r²SCAN+rVV10 run on C14H15ClO2S [P-1] finished: elastic constant (C44) = 4.9 GPa, elastic constant (C55) = 10.0 GPa, elastic constant (C66) = 7.0 GPa, elastic constant (C14) = -1.7 GPa, elastic constant (C15) = -3.8 GPa, elastic constant (C16) = 0.1 GPa
r²SCAN+rVV10 run on trigonal Ba2CaSe3 [#164] finished: elastic constant (C11) = 74.1 GPa, elastic constant (C12) = 24.6 GPa, elastic constant (C13) = 31.8 GPa, elastic constant (C33) = 72.4 GPa, elastic constant (C44) = 35.3 GPa, elastic constant (C14) = 10.5 GPa
r²SCAN+U run on orthorhombic ZnAlCrO4 [#74] finished: elastic constant (C44) = 123 GPa, elastic constant (C55) = 128 GPa, elastic constant (C66) = 66.2 GPa
r2SCAN meta-GGA run on NiRh2Se4 [C2/m] finished: elastic constant (C44) = 63.0 GPa, elastic constant (C55) = 43.6 GPa, elastic constant (C66) = 29.0 GPa, elastic constant (C15) = -17.7 GPa, elastic constant (C25) = 9.6 GPa, elastic constant (C35) = -3.0 GPa
r²SCAN+rVV10 run on hexagonal Ba2PtAuAs2 [#187] finished: elastic constant (C11) = 138 GPa, elastic constant (C12) = 69.9 GPa, elastic constant (C13) = 33.8 GPa, elastic constant (C33) = 96.6 GPa, elastic constant (C44) = 30.8 GPa
r2SCAN meta-GGA run on tetragonal V4WMn5 [#123] finished: elastic constant (C11) = 192 GPa, elastic constant (C12) = 43.0 GPa, elastic constant (C13) = 66.3 GPa, elastic constant (C33) = 212 GPa, elastic constant (C44) = 88.0 GPa, elastic constant (C66) = 86.0 GPa
r2SCAN meta-GGA run on monoclinic Pd5Se4 [#14] finished: elastic constant (C44) = 34.7 GPa, elastic constant (C55) = 23.1 GPa, elastic constant (C66) = 60.3 GPa, elastic constant (C15) = 4.1 GPa, elastic constant (C25) = 2.9 GPa, elastic constant (C35) = 0.5 GPa
r2SCAN meta-GGA run on Sr2Pt4Zn3Ga [P-4m2] finished: elastic constant (C11) = 140 GPa, elastic constant (C12) = 60.1 GPa, elastic constant (C13) = 95.5 GPa, elastic constant (C33) = 146 GPa, elastic constant (C44) = 32.2 GPa, elastic constant (C66) = 18.1 GPa